Compound, Symmetry, System, Method, Shortest Sc···Sc pair distance d_min [Å]
Sc-Ti-Ni compound ScTi7Ni4, Imma, middle pair, r²SCAN, 3.955